Calculated properties

[r2SCAN] Ag1 Fe1 Zr4 (space group P4/mcc): formation energy from the elements = 0.0 eV per atom
[r2SCAN] YAcCo4B4 (space group P4/mmm): formation energy from the elements = -0.4 eV per atom
[r²SCAN+rVV10] C₂₂H₂₈Ag₂N₄O₁₀S₂ (space group P1̄): formation energy from the elements = -0.4 eV per atom
[r2SCAN] CsRbHgF6 (space group P3m1): formation energy from the elements = -2.0 eV per atom
[r2SCAN] Ca2 Ir3 O9 (space group Im3̄): formation energy from the elements = -1.5 eV per atom
[r2SCAN] Co5 Fe4 (space group I4/mmm): formation energy from the elements = -0.1 eV per atom
[r2SCAN] Ir1 Lu1 O6 Sr3 (space group R3̄c): formation energy from the elements = -2.8 eV per atom
[r2SCAN] Au2 Cu8 Ge1 (space group C2/m): formation energy from the elements = 0.0 eV per atom
[r2SCAN] F10 Li1 Pu4 (space group P1̄): formation energy from the elements = -3.7 eV per atom
[r²SCAN+rVV10] Tl3Np2ZrS6 (space group C2/m): formation energy from the elements = -1.4 eV per atom
[r2SCAN] Mo5 Ta4 Zr1 (space group P4/mmm): formation energy from the elements = -0.1 eV per atom
[r²SCAN+rVV10] Cl3 Li1 (space group P2₁/m): formation energy from the elements = -1.1 eV per atom
[r2SCAN] Ir1 Mg4 Zn2 (space group R3̄m): formation energy from the elements = -0.2 eV per atom
[r2SCAN] Co1 Cr1 Ga1 Mn1 (space group Imm2): formation energy from the elements = -0.1 eV per atom
[r²SCAN+rVV10] Bi1 Br1 Cu3 O8 Se2 (space group Pmmn): formation energy from the elements = -0.9 eV per atom
[r²SCAN+U] Cu3 F12 Pd1 Tl2 (space group C2): formation energy from the elements = -1.8 eV per atom
[r2SCAN] CrCoIr2 (space group Cmcm): formation energy from the elements = -0.1 eV per atom
[r²SCAN+U] Cr3 Cu1 O8 (space group C2/m): formation energy from the elements = -1.7 eV per atom
[r2SCAN] MgHfGa2 (space group P4/mmm): formation energy from the elements = -0.4 eV per atom
[r²SCAN+rVV10] Ag2 Cs1 Sb1 (space group R3̄m): formation energy from the elements = -0.2 eV per atom
[r²SCAN+U] Ga1 In2 O6 V1 (space group R3): formation energy from the elements = -2.1 eV per atom
[r2SCAN] Be1 Ce2 Pt4 Si3 (space group P4̄m2): formation energy from the elements = -1.1 eV per atom
[r2SCAN] Mg1 Nb4 S8 (space group P6₃/mmc): formation energy from the elements = -1.4 eV per atom
[r2SCAN] Al4 Au2 Ba1 (space group Pnma): formation energy from the elements = -0.6 eV per atom
[r2SCAN] AgZnRuF6 (space group P-31c): formation energy from the elements = -1.9 eV per atom
[r²SCAN+rVV10] C20H14F4O4 (space group P-1): formation energy from the elements = -0.4 eV per atom
[r2SCAN] In1 Sn2 Y1 (space group I4/mmm): formation energy from the elements = -0.4 eV per atom
[r2SCAN] Mo2 Nb2 Ta3 (space group R3̄m): formation energy from the elements = -0.1 eV per atom
[r2SCAN] Cu1 La2 Zn1 (space group Fm3̄m): formation energy from the elements = -0.2 eV per atom
[r²SCAN+rVV10] Cl4 O2 Rb2 U1 (space group C2/m): formation energy from the elements = -2.6 eV per atom
[r2SCAN] C2 Hg1 Na2 O6 (space group R3̄): formation energy from the elements = -1.5 eV per atom
[r²SCAN+U] Np3 O12 Rh1 Tl2 (space group P1): formation energy from the elements = -2.2 eV per atom